At the SevenNet-0 (machine-learned potential) level, Sn4SbP2 (space group R-3m) (remark: without LO-TO splitting) shows a top optical phonon of 162 cm⁻¹.